{"formula": "rutile SnO2", "sg": "P42/mnm", "case": "Hg on Sn's site, charge -1, spin 1/2, about C2h symmetry, nucleus: Sn with 6 O at 2.03 to 2.08 Å, 3.72 Å from the atom with the most spin, mean of 2 alike", "xc": "DFT-HSE06", "remark": "rough, as it's sensitive to the k-mesh; the isotropic part lacks core polarization", "tin-119 hyperfine tensor eigenvalue with the smallest absolute value [MHz]": 43.4, "¹¹⁹Sn HFC tensor principal value (second largest in magnitude) [MHz]": 52.2, "largest-magnitude principal value of the ¹¹⁹Sn hyperfine tensor [MHz]": 53.4}